Task: estimate the LAK on r2SCAN geometries result for an O atom (bonded to 3 Ga at 1.87 to 2.15 Å) in gallium zinc oxide (amorphous, 2 Ga per 1 Zn) (quenched, defect-free, sample ID 5) (remark: such values missed their lab check; a learned potential made the glass).
Answer: quadrupole coupling C_Q of ¹⁷O 4.17 MHz

Task: estimate the r²SCAN result for an O atom (bonded to 2 In and 1 Zn; 2.93 Å from the defect) at interstitial H (charge -1; as H on metal; nearest metals Zn at 1.6 Å, In at 1.9 Å, Zn at 2.5 Å, Ga at 3.5 Å and Ga at 3.5 Å) in non-crystalline InGaZnO4 (remark: such values missed their lab check; a learned potential made the glass; usually not the lowest form at this charge).
Answer: quadrupole coupling C_Q of ¹⁷O 5.13 MHz and field-gradient asymmetry η 0.68

Q: What does r2SCAN with semicore states give for an O atom (bonded to 2 In, 1 Ga and 1 Zn at 1.99 to 2.23 Å) in amorphous In-Ga-Zn oxide (In:Ga:Zn = 1:2:1) (defect-free, quenched sample 5) (remark: such values missed their lab check; a learned potential made the glass)?
A: The quadrupole coupling C_Q of ¹⁷O is 4.96 MHz.

Task: estimate the LAK on r2SCAN geometries result for an O atom (bonded to 1 In and 3 Zn; 3.93 Å from the defect) at interstitial H (charge -1; as a hydroxyl; nearest metals Zn at 2.4 Å, Ga at 2.6 Å, Zn at 2.6 Å, Ga at 2.7 Å and Zn at 2.8 Å) in amorphous In-Ga-Zn oxide (In:Ga:Zn = 1:1:4) (remark: such values missed their lab check; a learned potential made the glass; the structure isn't a minimum in HSE06; it may ionize in a larger cell; metals trap two of the electrons, and in HSE06 such forms are almost never as stable as charge +1; includes a lasting rearrangement of the glass).
Answer: quadrupole coupling C_Q of ¹⁷O -1.88 MHz

Task: estimate the HSE06 on r2SCAN geometries result for an O atom (neighbours In at 2.02 Å (which has 5 O), In at 2.05 Å (5 O), In at 2.19 Å (6 O); 2.14 Å from the defect) at an O vacancy (charge +2; the missing O was bonded to 4 In; nearest metals In at 2.3 Å, In at 2.3 Å, In at 2.5 Å, In at 2.7 Å and Ga at 3.8 Å) in indium gallium oxide (amorphous, 2 In per 1 Ga) (remark: such values missed their lab check; a learned potential made the glass).
Answer: quadrupole coupling C_Q of ¹⁷O 6.36 MHz and field-gradient asymmetry η 0.58

Task: estimate the LAK on r2SCAN geometries result for an O atom (bonded to 2 Ga at 1.78 Å) in amorphous In-Ga oxide (In:Ga = 1:5) (defect-free, quenched sample 6) (remark: such values missed their lab check; a learned potential made the glass).
Answer: quadrupole coupling C_Q of ¹⁷O -5.35 MHz

Q: What does LAK on r2SCAN geometries give for an O atom (bonded to 3 In and 1 Ga at 2.03 to 2.40 Å) in indium gallium oxide (amorphous, 3 In per 1 Ga) (quenched, defect-free, sample ID 5) (remark: such values missed their lab check; a learned potential made the glass)?
A: The quadrupole coupling C_Q of ¹⁷O is -2.73 MHz.

Task: estimate the r²SCAN result for an O atom (bonded to 2 In and 2 Zn; 3.49 Å from the defect) at interstitial H (charge +1; as a hydroxyl; nearest metals Zn at 2.3 Å, Zn at 2.5 Å, Zn at 2.8 Å, Ga at 3.1 Å and Zn at 3.1 Å) in a-In–Ga–Zn–O with cation ratio In:Ga:Zn = 3:1:2 (remark: such values missed their lab check; a learned potential made the glass).
Answer: quadrupole coupling C_Q of ¹⁷O -1.86 MHz and field-gradient asymmetry η 0.57

Q: What does HSE06 on r2SCAN geometries give for an O atom (bonded to 3 In and 1 Zn; 2.95 Å from the defect) at an O vacancy holding one H (charge +1; as H on metal; the missing O was bonded to 1 Ga and 3 Zn; nearest metals Ga at 1.8 Å, Zn at 2.1 Å, Zn at 2.4 Å, Zn at 2.5 Å and In at 3.2 Å) in a-In–Ga–Zn–O with cation ratio In:Ga:Zn = 3:2:1 (remark: such values missed their lab check; a learned potential made the glass; the sign means little, as η is near 1)?
A: The quadrupole coupling C_Q of ¹⁷O is 1.97 MHz.

Task: estimate the LAK on r2SCAN geometries result for an O atom (bonded to 4 In; 3.90 Å from the defect) at an O vacancy with one H 3.6 Å away (charge -1; as H on metal; the missing O was bonded to 3 In and 1 Zn; the metals nearest to the vacant site are In at 1.7 Å, In at 2.0 Å, In at 2.3 Å, In at 3.5 Å and In at 3.9 Å) in a-In–Ga–Zn–O with cation ratio In:Ga:Zn = 10:1:1 (remark: such values missed their lab check; a learned potential made the glass; it may ionize in a larger cell; metals trap two of the electrons, and in HSE06 such forms are almost never as stable as charge +1).
Answer: quadrupole coupling C_Q of ¹⁷O 1.49 MHz

Q: What does r2SCAN with semicore states give for an O atom (bonded to 1 In, 1 Ga and 1 Zn at 1.86 to 2.11 Å) in amorphous In-Ga-Zn oxide (In:Ga:Zn = 2:3:1) (defect-free, quenched sample 7) (remark: such values missed their lab check; a learned potential made the glass)?
A: The quadrupole coupling C_Q of ¹⁷O is 5.27 MHz.

Task: estimate the r²SCAN result for an O atom (bonded to 4 In; 3.03 Å from the defect) at an O vacancy (charge +2; the missing O was bonded to 2 In and 2 Zn; nearest metals Zn at 1.8 Å, Zn at 2.0 Å, In at 2.4 Å, In at 2.4 Å and Ga at 3.1 Å) in a-In–Ga–Zn–O with cation ratio In:Ga:Zn = 5:1:3 (remark: such values missed their lab check; a learned potential made the glass; includes a lasting rearrangement of the glass; the sign means little, as η is near 1).
Answer: quadrupole coupling C_Q of ¹⁷O 2.67 MHz and field-gradient asymmetry η 0.98

Task: estimate the r²SCAN result for an O atom (bonded to 3 Ga; 2.49 Å from the defect) at an O vacancy holding one H (charge +1; as H on metal; the missing O was bonded to 3 Ga; nearest metals Ga at 1.6 Å, Ga at 2.0 Å, Ga at 3.0 Å, Ga at 3.1 Å and Zn at 3.3 Å) in gallium zinc oxide (amorphous, 5 Ga per 1 Zn) (remark: such values missed their lab check; a learned potential made the glass; includes a lasting rearrangement of the glass).
Answer: quadrupole coupling C_Q of ¹⁷O 5.46 MHz and field-gradient asymmetry η 0.55

Q: What does r2SCAN with semicore states give for an O atom (bonded to 3 In and 1 Zn at 2.05 to 2.28 Å) in amorphous In-Zn oxide (In:Zn = 1:2) (defect-free, quenched sample 6) (remark: such values missed their lab check; a learned potential made the glass)?
A: The quadrupole coupling C_Q of ¹⁷O is -2.76 MHz.

Task: estimate the HSE06 on r2SCAN geometries result for an O atom (bonded to 2 Ga and 1 Zn; 2.51 Å from the defect) at interstitial H (charge -1; as a hydroxyl; nearest metals Ga at 2.5 Å, Zn at 2.6 Å, Zn at 2.7 Å, Ga at 2.7 Å and Ga at 3.6 Å) in gallium zinc oxide (amorphous, 1 Ga per 1 Zn) (remark: such values missed their lab check; a learned potential made the glass; metals trap two of the electrons; includes a lasting rearrangement of the glass).
Answer: quadrupole coupling C_Q of ¹⁷O 5.17 MHz

Task: estimate the r2SCAN with semicore states result for an O atom (bonded to 1 Ga and 2 Zn at 1.87 to 2.01 Å) in a-In–Ga–Zn–O with cation ratio In:Ga:Zn = 1:3:6 (quenched, defect-free, sample ID 5) (remark: such values missed their lab check; a learned potential made the glass).
Answer: quadrupole coupling C_Q of ¹⁷O -5.32 MHz

Q: What does HSE06 on r2SCAN geometries give for an O atom (bonded to 1 Ga and 2 Zn; 3.18 Å from the defect) at an O vacancy (charge 0; the missing O was bonded to 1 Ga and 3 Zn; nearest metals Zn at 1.6 Å, Ga at 1.6 Å, Zn at 2.4 Å, Zn at 2.4 Å and Ga at 3.2 Å) in gallium zinc oxide (amorphous, 1 Ga per 5 Zn) (remark: such values missed their lab check; a learned potential made the glass)?
A: The quadrupole coupling C_Q of ¹⁷O is 6.21 MHz.

Q: What does HSE06 on r2SCAN geometries give for an O atom (bonded to 1 Ga and 3 Zn; 2.93 Å from the defect) at an O vacancy holding one H (charge +1; as H on metal; the missing O was bonded to 2 Ga and 1 Zn; nearest metals Ga at 2.1 Å, Zn at 2.3 Å, Ga at 2.4 Å, Ga at 3.0 Å and Zn at 3.2 Å) in gallium zinc oxide (amorphous, 1 Ga per 2 Zn) (remark: such values missed their lab check; a learned potential made the glass; includes a lasting rearrangement of the glass)?
A: The quadrupole coupling C_Q of ¹⁷O is -3.12 MHz.

Task: estimate the r2SCAN with semicore states result for an O atom (bonded to 3 In at 2.03 to 2.15 Å) in amorphous In-Zn oxide (In:Zn = 5:1) (defect-free, quenched sample 3) (remark: such values missed their lab check; a learned potential made the glass).
Answer: quadrupole coupling C_Q of ¹⁷O 5.23 MHz

Task: estimate the LAK on r2SCAN geometries result for an O atom (bonded to 2 In and 1 Zn; 3.85 Å from the defect) at an O vacancy holding one H (charge -1; as H on metal; the missing O was bonded to 3 In and 1 Zn; nearest metals Zn at 1.7 Å, In at 1.9 Å, In at 2.7 Å, Zn at 3.1 Å and In at 3.2 Å) in a-In–Ga–Zn–O with cation ratio In:Ga:Zn = 5:1:6 (remark: such values missed their lab check; a learned potential made the glass; metals trap two of the electrons, and in HSE06 such forms are almost never as stable as charge +1).
Answer: quadrupole coupling C_Q of ¹⁷O 4.25 MHz

Task: estimate the r²SCAN result for an O atom (bonded to 1 In and 2 Ga; 3.30 Å from the defect) at an O vacancy (charge 0; the missing O was bonded to 2 In and 1 Ga; nearest metals In at 1.3 Å, In at 1.8 Å, Ga at 2.9 Å, Zn at 3.3 Å and Zn at 3.5 Å) in a-In–Ga–Zn–O with cation ratio In:Ga:Zn = 1:3:2 (remark: such values missed their lab check; a learned potential made the glass).
Answer: quadrupole coupling C_Q of ¹⁷O 5.62 MHz and field-gradient asymmetry η 0.41

Task: estimate the r2SCAN with semicore states result for an O atom (bonded to 3 Ga at 1.80 to 2.13 Å) in non-crystalline Ga2O3 (quenched, defect-free, sample ID 8) (remark: such values missed their lab check; a learned potential made the glass; the sign means little, as η is near 1).
Answer: quadrupole coupling C_Q of ¹⁷O 5.19 MHz

Q: What does r2SCAN with semicore states give for an O atom (bonded to 2 In and 2 Zn at 2.00 to 2.13 Å) in indium zinc oxide (amorphous, 1 In per 1 Zn) (quenched, defect-free, sample ID 6) (remark: such values missed their lab check; a learned potential made the glass)?
A: The quadrupole coupling C_Q of ¹⁷O is 3.37 MHz.

Q: What does LAK on r2SCAN geometries give for an O atom (bonded to 3 Ga; to 1 In and 3 Ga without the defect; 2.53 Å from the defect) at an O vacancy (charge 0; the missing O was bonded to 3 Ga; nearest metals Ga at 1.6 Å, Ga at 1.7 Å, Ga at 2.3 Å, Ga at 2.9 Å and Ga at 3.1 Å) in indium gallium oxide (amorphous, 1 In per 2 Ga) (remark: such values missed their lab check; a learned potential made the glass)?
A: The quadrupole coupling C_Q of ¹⁷O is 4.27 MHz.